Calculated properties

Within rev-vdW-DF2, OH(ads) on clean Rh(111) (undissociated, 1.01 molecules/nm²) is found to have a shortest bond from adsorbate O to surface Rh of 2.14 Å.